{"formula": "P2TeO7", "sg": "P1", "xc": "HSE06", "theoretical band gap [eV]": 5.0}